[PBEsol] rutile cobalt(II) fluoride, V_Co[0], 24-atom supercell at -1.6% equibiaxial strain parallel to (001), F-rich growth conditions: defect formation enthalpy ΔHf = -4.38 eV
[PET-OMAD-S (machine-learned potential)] Ge5STe4 (Cm), neutral Te vacancy (site 4 of 4), 30-atom cell, from the pure elements: defect formation enthalpy ΔHf = 2.21 eV
[rev-vdW-DF2] NbWMo2Se8 (Pmm2), V_Mo[0] (site 2 of 2), relative to the pure elements, supercell of 24 atoms: defect formation enthalpy ΔHf = 5.08 eV
[PBE] potassium hexafluoroplatinate(IV) (K2PtF6) (P-3), H_i[0], relative to the pure elements, supercell of 27 atoms (remark: doubtful: it includes the strain energy of another functional's geometry): defect formation enthalpy ΔHf = 0.40 eV
[PBEsol] ScAgGe (P31m), Ag_i[0], relative to the pure elements, supercell of 27 atoms: defect formation enthalpy ΔHf = 3.52 eV
[MACE-MPA-0 (machine-learned potential)] TaSn4S10 (P-3m1), neutral Sn vacancy (site 2 of 2), 45-atom cell, from the pure elements (remark: doubtful: it includes the strain energy of another functional's geometry): defect formation enthalpy ΔHf = 5.86 eV
[PBE] tantalum pentoxide (Ta2O5) (Cmmm), H_i[0], O-rich limit, 28-atom supercell: defect formation enthalpy ΔHf = 0.53 eV
[MACE-MPA-0 (machine-learned potential)] GeSiCSn (P3m1), V_Sn[0] (site 1 of 3), relative to the pure elements, supercell of 36 atoms: defect formation enthalpy ΔHf = 3.50 eV
[optB88-vdW] TaNbVN3 (P3m1), v_Ta[0], relative to the pure elements, supercell of 24 atoms (remark: doubtful: it includes the strain energy of another functional's geometry): defect formation enthalpy ΔHf = 3.73 eV
[r2SCAN] ZrGa3 (C2/m), B_i[0], Zr-rich limit, 32-atom supercell (remark: doubtful: it includes the strain energy of another functional's geometry): defect formation enthalpy ΔHf = 2.07 eV
[MACE-MPA-0 (machine-learned potential)] cubic BaTiO3 (Pm-3m), neutral Ti vacancy, 35-atom cell, from the pure elements: defect formation enthalpy ΔHf = 12.93 eV
[optB88-vdW] HfPtSi (F-43m), V_Si[0], relative to the pure elements, supercell of 24 atoms: defect formation enthalpy ΔHf = 3.26 eV
[PBEsol] CuAu-I In0.5Al0.5As, V_In[0], in-plane strain: -2.4% biaxial, plane: (001), cell size: 32 atoms, μi = μi(pure element): defect formation enthalpy ΔHf = 2.82 eV
[PET-OMAD-S+D3(BJ) (machine-learned potential)] FeSi-type ruthenium monosilicide (P213), V_Si[0], Ru-rich limit, 32-atom supercell: defect formation enthalpy ΔHf = 2.00 eV
[MACE-MPA-0 (machine-learned potential)] ordered WS1.5Se0.5 (P3m1), V_S[0] (site 2 of 3), relative to the pure elements, supercell of 24 atoms (remark: doubtful: it includes the strain energy of another functional's geometry): defect formation enthalpy ΔHf = 2.94 eV
[r2SCAN] SnBiSbS4, neutral Bi-on-Sb antisite in a sheet, 28-atom cell, from the pure elements: defect formation enthalpy ΔHf = -0.52 eV
[LDA] MgZn2S3 (P3m1), V_Zn[0] (site 2 of 2), relative to the pure elements, supercell of 24 atoms: defect formation enthalpy ΔHf = 4.40 eV
[r2SCAN+D4] Ga2AlN3 (Cm), Cu_i[0], relative to the pure elements, supercell of 36 atoms (remark: doubtful: it includes the strain energy of another functional's geometry): defect formation enthalpy ΔHf = 6.49 eV
[r2SCAN] CdHgSeTe (P3m1), Hg_Cd[0], relative to the pure elements, supercell of 36 atoms (remark: doubtful: it includes the strain energy of another functional's geometry): defect formation enthalpy ΔHf = 0.83 eV
[r2SCAN] Pd6ZnPb (P4/mmm), Pd_Pb[0], relative to the pure elements, supercell of 32 atoms: defect formation enthalpy ΔHf = 1.03 eV
[PBEsol] AuCu3-type YPt3, V_Y[0], Pt-rich limit, 32-atom supercell (remark: doubtful): defect formation enthalpy ΔHf = 1.74 eV
[PBE] NaPt2Se3 (P63mc), V_Se[0] (site 1 of 2), relative to the pure elements, supercell of 24 atoms (remark: doubtful: it includes the strain energy of another functional's geometry): defect formation enthalpy ΔHf = 2.37 eV
[SevenNet-0 (machine-learned potential)] Mg3ZnO4 (R-3m), neutral Mg-on-Zn antisite, 32-atom cell, from the pure elements: defect formation enthalpy ΔHf = -2.78 eV
[r2SCAN+D4] ordered In0.5Al0.5N (I-42d), V_In[0], relative to the pure elements, supercell of 32 atoms (remark: doubtful: it includes the strain energy of another functional's geometry): defect formation enthalpy ΔHf = 6.23 eV
[optB88-vdW] TiSn2Se6 (R-3), neutral Ti-on-Sn antisite, 36-atom cell, from the pure elements (remark: doubtful: it includes the strain energy of another functional's geometry): defect formation enthalpy ΔHf = -3.04 eV
[LAK] ordered Ga0.125Al0.875N (Pmm2), H_i[0], relative to the pure elements, supercell of 32 atoms (remark: doubtful: it includes the strain energy of another functional's geometry): defect formation enthalpy ΔHf = 3.96 eV
[rSCAN] CoNiSi4 (Pmmn), N_i[0], relative to the pure elements, supercell of 24 atoms (remark: doubtful: it includes the strain energy of another functional's geometry): defect formation enthalpy ΔHf = 1.79 eV
[MACE-MPA-0 (machine-learned potential)] SnHf2SiO8 (Imm2), V_Hf[0] (site 2 of 2), relative to the pure elements, supercell of 24 atoms: defect formation enthalpy ΔHf = 15.95 eV
[PET-MAD-S 1.6 (machine-learned potential)] Mo2CuAl5 (P4/mmm), B_i[0], relative to the pure elements, supercell of 32 atoms: defect formation enthalpy ΔHf = 0.92 eV
[SCAN] Ge7SeTe6 (R3), Se_Te[0] (site 1 of 2), relative to the pure elements, supercell of 28 atoms (remark: doubtful: it includes the strain energy of another functional's geometry): defect formation enthalpy ΔHf = -0.22 eV
[PBE] Bi3As5 (R3m), H_i[0], Bi-rich limit, 32-atom supercell: defect formation enthalpy ΔHf = 0.91 eV
[PBEsol] Si2GeSn (Pmm2), neutral Ge interstitial, 32-atom cell, from the pure elements: defect formation enthalpy ΔHf = 2.56 eV